r2SCAN meta-GGA predicts that monoclinic YPd₂In₂ (space group P2₁/m, No. 11) has an unscreened Drude plasma energy of 3.56 eV, a lowest principal unscreened plasma frequency of 2.41 eV, a position of the lowest plasmon resonance of 11.44 eV, a plasmonic quality factor −ε_1/ε_2 at 633 nm of 0.06, a solar-weighted absorptance of an optically thick sample of 45 % and a visible light transmittance of a 10 nm film of 29 %.

r2SCAN+U+rVV10 gives CsDyMnCl6 (space group P312) a formation energy of -2.23 eV/atom.

r2SCAN meta-GGA predicts that monoclinic MgPd₈Zn₂ (space group C2/m, No. 12) has a cell volume per atom of 14.7 Å^3/atom.

r2SCAN+rVV10 shifted to the HSE06 gap predicts that monoclinic C₅H₇N₂O₃PZn (space group P2₁/c, No. 14) has a refractive index in the long-wavelength limit of 1.75, an electronic part of the relative permittivity (ε_el) of 3.06, a refractive index at 589 nm of 1.79, a birefringence in the long-wavelength limit of 0.262, a birefringence at 589 nm of 0.300 and an Abbe value of 23.

r2SCAN meta-GGA gives rhombohedral Y₆OsO₁₂ (space group R3̄, No. 148) a magnetic moment of 0.00 μB per atom.

r2SCAN meta-GGA gives rhombohedral Ca₃Rh₇B₂ (space group R3̄m, No. 166) a plasma frequency of 3.51 eV, an rms band velocity at the Fermi level of 3.47 ×10⁵ m/s, a bulk resistivity × electron mean free path of 15.0 ×10⁻¹⁶ Ω m², a lowest plasma frequency ω_p of 3.02 eV, a highest plasma frequency ω_p in any direction of 4.32 eV and a resistivity–mean free path product along the best axis of 9.69 ×10⁻¹⁶ Ω m².

r2SCAN+U predicts that ZnUSbO6 (space group P-31c) has an antimony 5s occupation number per atom of 0.7, an antimony 5s band centre (filled states only, valence band top at zero) of -8.35 eV, an antimony 5p occupation number per atom of 1.0, an antimony 5p band centre (filled states only, valence band top at zero) of -5.16 eV, an oxygen 2p occupation number per atom of 4.9 and an oxygen 2p band centre (filled states only, valence band top at zero) of -2.87 eV.

r2SCAN+U predicts that rhombohedral CsBe₂UCl₈ (space group R3̄, No. 148) has a J_s of 0.11 T.

r2SCAN meta-GGA gives orthorhombic Y₂RhGe₃ (space group Pmm2, No. 25) a DOS at the Fermi level of 0.45 per eV per atom.

HSE06 hybrid DFT gives CsCuF5 (space group Immm) a theoretical minimum vertical gap between the valence and conduction bands of 2.60 eV.

r2SCAN meta-GGA gives monoclinic La₂Al₂Ge₃ (space group C2/m, No. 12) a lanthanum 5d occupation number per atom of 2.1, a centroid of the occupied La 5d PDOS (E_F = 0) of -2.66 eV, a lanthanum 4f occupation number per atom of 0.2, a centroid of the occupied La 4f PDOS (E_F = 0) of -1.80 eV, an aluminum 3p occupation number per atom of 1.8 and a centroid of the occupied Al 3p PDOS (E_F = 0) of -4.51 eV.

r2SCAN meta-GGA gives rhombohedral Sr₂Pd₁₂Cu₅ (space group R3̄m, No. 166) a Sr 4d partial density of states at the Fermi level per eV per Sr atom of 0.19, a Pd 4d partial density of states at the Fermi level per eV per Pd atom of 0.75 and a Cu 3d partial density of states at the Fermi level per eV per Cu atom of 0.21.

r2SCAN+rVV10 predicts that TeS2 (space group C2) has a S–S nearest-neighbor distance of 2.08 angstrom and a shortest Te–S bond length of 2.47 angstrom.

r2SCAN meta-GGA gives cubic LaIrP (space group P2₁3, No. 198) an unscreened Drude plasma energy of 1.59 eV, a position of the lowest plasmon resonance of 15.12 eV, a solar-weighted absorptance of an optically thick sample of 50 %, a visible light transmittance of a 10 nm film of 20 % and a mean imaginary part of the interband dielectric function from 800 to 2500 nm of 22.

r2SCAN meta-GGA predicts that CaCoN (space group P4/mmm) has a cell volume per atom of 15.0 Å^3/atom.

r2SCAN+U predicts that monoclinic Ni₅V₂O₈(OH)₄ (space group C2/m, No. 12) has a hole mass along the b-axis of 2.2 m_e, a m_h at 2° to the (001) plane normal of 6.0 m_e and a m_h at 2° to [100] of 21 m_e.

r2SCAN meta-GGA gives monoclinic Ni₃Pt₄Ga₂ (space group C2/m, No. 12) a theoretical energy gap including spin-orbit interaction of 0.00 eV.

r2SCAN meta-GGA predicts that hexagonal PdCd₂Ga (space group P6₃/mmc, No. 194) has a perceptual lightness L* of 85, a CIELAB a* of -1, a color parameter b* of 1 and a C*_ab of 2.

r2SCAN+rVV10 shifted to the HSE06 gap predicts that orthorhombic BaZnSe₂ (space group Pnma, No. 62) has a refractive index in the long-wavelength limit of 2.33, an electronic part of the relative permittivity (ε_el) of 5.44, a refractive index at 589 nm of 2.47, a birefringence in the long-wavelength limit of 0.039, a birefringence at 589 nm of 0.052 and an Abbe value of 13.

r2SCAN+rVV10 shifted to the HSE06 gap gives tetragonal Li₂BeBr₄ (space group I4̄2m, No. 121) a threshold energy for direct absorption of 1 per micrometer of 6.32 eV, a theoretical absorption onset relative to the band gap of 0.07 eV, a threshold energy for direct absorption of 10 per micrometer of 7.07 eV, an α at 589 nm (direct transitions only) of 0.00 per μm and a limiting efficiency of a 0.5-micrometre-thick solar cell based on the direct absorption spectrum of 0.0 %.

r2SCAN+U+rVV10 gives triclinic CsAg₂MoCl₈ (space group P1̄, No. 2) a ρλ product along the least favorable axis of 608 ×10⁻¹⁶ Ω m² and a transport spin polarization P_t of 100 %.

r2SCAN meta-GGA predicts that orthorhombic CuAu₅Al₄ (space group Immm, No. 71) has a plasma frequency of 6.57 eV, an rms band velocity at the Fermi level of 11.1 ×10⁵ m/s, a bulk resistivity × electron mean free path of 13.0 ×10⁻¹⁶ Ω m², a lowest plasma frequency ω_p of 5.67 eV, a highest plasma frequency ω_p in any direction of 7.74 eV and a resistivity–mean free path product along the best axis of 9.62 ×10⁻¹⁶ Ω m².

r2SCAN meta-GGA gives tetragonal CaMnNiAs₂ (space group I4̄m2, No. 119) an average manganese spin moment with its induced spin polarisation included of 3.5 Bohr magnetons.

r2SCAN meta-GGA predicts that hexagonal Ni₆Ge₂P (space group P6̄2m, No. 189) has a theoretical band-gap energy of 0.00 eV.

r2SCAN+SOC gives monoclinic NaBaPS₄ (space group P2₁/m, No. 11) a hole-band spin splitting of 0.00 meV, a valence-band spin-splitting constant of 0.00 eV Å, an energy separation of the spin-split conduction bands of 0.00 meV and a linear spin-splitting coefficient of the conduction band of 0.00 eV Å.

r2SCAN meta-GGA gives hexagonal Hf₆RhTe₂ (space group P6̄2m, No. 189) an imaginary part of the interband dielectric function at 3 eV of 16 and an imaginary part of the interband dielectric function at 5 eV of 9.5.

r2SCAN meta-GGA predicts that hexagonal CaLaNi₄Sn₂ (space group P6̄m2, No. 187) has a reflectance at 450 nm of 43 %, a reflectance at 550 nm of 47 %, a reflectance at 633 nm of 48 % and a reflectance at 650 nm of 49 %.

r2SCAN+rVV10 predicts that orthorhombic Fr₂Cu₂Cl₅ (space group Imma, No. 74) has a Cu 3d partial density of states at the Fermi level per eV per Cu atom of 0.68 and a Cl 3p partial density of states at the Fermi level per eV per Cl atom of 0.17.

r2SCAN meta-GGA gives VFeRhIr (space group I-4m2) an iridium 5d occupation number per atom of 8.0 and a centroid of the occupied Ir 5d PDOS (E_F = 0) of -3.36 eV.

r2SCAN meta-GGA predicts that hexagonal Ca₃Rh₂In₃ (space group P6̄2m, No. 189) has a plasma frequency of 5.12 eV, an rms band velocity at the Fermi level of 6.37 ×10⁵ m/s, a bulk resistivity × electron mean free path of 12.8 ×10⁻¹⁶ Ω m², a lowest plasma frequency ω_p of 4.64 eV, a highest plasma frequency ω_p in any direction of 5.35 eV and a resistivity–mean free path product along the best axis of 12.0 ×10⁻¹⁶ Ω m².

r2SCAN+rVV10 predicts that monoclinic La₆GeAs₂Te₃ (space group C2/m, No. 12) has a DOS at the Fermi level of 0.38 per eV per atom.

r2SCAN meta-GGA gives Y7Ni5In6Ge3 (space group P-6) a theoretical band-gap energy of 0.00 eV.